BaAl$_{4}$ (I4/mmm) by PBE → volume per atom 24 Å3/atom
Ba$_{3}$Y$_{2}$O$_{5}$Se (Pmm2) by r2SCAN → magnetic moment per atom 0.0 Bohr magnetons per atom